First-principles data

SnPdNiLaSb (space group P4/nmm, tetragonal), Sn-119 Mossbauer data
functional: r²SCAN
isomer shift against CaSnO3 or SnO2 (Sn): 1.72 mm/s
quadrupole splitting (Sn): 1.08 mm/s
field gradient Vzz (Sn): -13.0 ×10²¹ V/m²
field gradient's asymmetry (Sn): 0.00

Sn2Rh4Mg (space group R-3m, rhombohedral), Sn-119 Mossbauer data
functional: r²SCAN
isomer shift against CaSnO3 or SnO2 (Sn): 1.40 mm/s
quadrupole splitting (Sn): -0.09 mm/s
field gradient Vzz (Sn): 1.09 ×10²¹ V/m²
field gradient's asymmetry (Sn): 0.00

SnTl2Te5 (space group I4/mcm, tetragonal), Sn-119 Mossbauer data
functional: r²SCAN+rVV10
isomer shift against CaSnO3 or SnO2 (Sn): 1.95 mm/s
quadrupole splitting (Sn): 0.25 mm/s
field gradient Vzz (Sn): -3.01 ×10²¹ V/m²
field gradient's asymmetry (Sn): 0.00

NiSnTe (space group Pmn21), 119Sn Mössbauer spectrum
functional: r²SCAN
isomer shift against CaSnO3 or SnO2 (Sn): 2.28 mm/s
quadrupole splitting (Sn): -1.38 mm/s
field gradient Vzz (Sn): 15.9 ×10²¹ V/m²
field gradient's asymmetry (Sn): 0.55

VSnZnF6 (space group P-31c, trigonal), Sn-119 Mossbauer data
functional: r²SCAN
isomer shift against CaSnO3 or SnO2 (Sn): 4.60 mm/s
quadrupole splitting (Sn): 0.13 mm/s
field gradient Vzz (Sn): -1.53 ×10²¹ V/m²
field gradient's asymmetry (Sn): 0.00

SnAg4Sr (space group F-43m, cubic), Sn-119 Mossbauer data
functional: r²SCAN
isomer shift against CaSnO3 or SnO2 (Sn): 2.16 mm/s
quadrupole splitting (Sn): 0.00 mm/s

ordered Pt2Sn0.5Ge0.5 (space group C2/c, monoclinic), Sn-119 Mossbauer data
functional: r²SCAN
isomer shift against CaSnO3 or SnO2 (Sn): 1.64 mm/s
quadrupole splitting (Sn): -1.68 mm/s
field gradient Vzz (Sn): 20.2 ×10²¹ V/m²
field gradient's asymmetry (Sn): 0.19

Sn2Pd3Na (space group P6mm, hexagonal), Sn-119 Mossbauer data
functional: r²SCAN
isomer shift against CaSnO3 or SnO2 (Sn): 1.71 mm/s
quadrupole splitting (Sn): 1.64 mm/s
field gradient Vzz (Sn): -19.8 ×10²¹ V/m²
field gradient's asymmetry (Sn): 0.00

SnCo3Ti2 (space group P-3m1, trigonal), Sn-119 Mossbauer data
functional: r²SCAN
isomer shift against CaSnO3 or SnO2 (Sn): 1.19 mm/s
quadrupole splitting (Sn): -0.14 mm/s
field gradient Vzz (Sn): 1.65 ×10²¹ V/m²
field gradient's asymmetry (Sn): 0.00

Sn2Rh2La (space group I4/mmm, tetragonal), Sn-119 Mossbauer data
functional: r²SCAN
isomer shift against CaSnO3 or SnO2 (Sn): 1.70 mm/s
quadrupole splitting (Sn): -0.71 mm/s
field gradient Vzz (Sn): 8.53 ×10²¹ V/m²
field gradient's asymmetry (Sn): 0.00

V4InSnC2 (space group P-6m2), 119Sn Mössbauer spectrum
functional: r²SCAN
isomer shift against CaSnO3 or SnO2 (Sn): 1.93 mm/s
quadrupole splitting (Sn): 2.19 mm/s
field gradient Vzz (Sn): -26.4 ×10²¹ V/m²
field gradient's asymmetry (Sn): 0.02

NaTiSnP3O12 (space group R3c, rhombohedral), Sn-119 Mossbauer data
functional: r²SCAN
isomer shift against CaSnO3 or SnO2 (Sn): -0.37 mm/s
quadrupole splitting (Sn): -0.07 mm/s
field gradient Vzz (Sn): 0.87 ×10²¹ V/m²
field gradient's asymmetry (Sn): 0.00

pyrochlore Sn2Tb2O7, Sn-119 Mossbauer data
functional: r²SCAN
isomer shift against CaSnO3 or SnO2 (Sn): 0.11 mm/s
quadrupole splitting (Sn): -0.77 mm/s
field gradient Vzz (Sn): 9.32 ×10²¹ V/m²
field gradient's asymmetry (Sn): 0.00

SnK3Se3 (space group P21/c, monoclinic), Sn-119 Mossbauer data
functional: r²SCAN+rVV10
isomer shift against CaSnO3 or SnO2 (Sn): 1.66 mm/s
quadrupole splitting (Sn): 0.44 mm/s
field gradient Vzz (Sn): -5.28 ×10²¹ V/m²
field gradient's asymmetry (Sn): 0.17

Pd8AlSn2 (space group Immm), 119Sn Mössbauer spectrum
functional: r²SCAN
isomer shift against CaSnO3 or SnO2 (Sn): 1.56 mm/s
quadrupole splitting (Sn): 0.35 mm/s
field gradient Vzz (Sn): -4.19 ×10²¹ V/m²
field gradient's asymmetry (Sn): 0.02

SnCs4S4 (space group P42/nmc, tetragonal), Sn-119 Mossbauer data
functional: r²SCAN+rVV10
isomer shift against CaSnO3 or SnO2 (Sn): 1.25 mm/s
quadrupole splitting (Sn): -0.08 mm/s
field gradient Vzz (Sn): 0.96 ×10²¹ V/m²
field gradient's asymmetry (Sn): 0.00